Simulation summary

With r2SCAN, we obtain for the 24 Zn atoms in amorphous form of InGaZnO$_{4}$ (quenched sample no. 4, free of defects) (remark: not checked against measurements; a learned potential made the glass) a standard deviation over atoms of the initial-state Zn 1s shift of 0.28 eV, a lowest initial-state Zn 1s binding-energy shift (relative to their mean) of -0.42 eV and a highest initial-state Zn 1s binding-energy shift (relative to their mean) of 0.80 eV.